We ran HSE06 (partly with r2SCAN force constants) + T-matrix and Boltzmann transport on Nb on C's site in 3C-SiC (F-43m) (charge +1, Nb relaxed off the site, no free-carrier scattering, 1e20 defects/cm³) (remark: the same calculation in r2SCAN missed its lab check on dopants that give free carriers; the defect's scattering is probably a little low; may not be converged in the phonon mesh; from a small supercell, whose images affect the defect strongly) and found that its relative lowering of the 300 K lattice thermal conductivity is 69 % and its 300 K thermal resistivity rise due to defects is 4.2 m K/kW.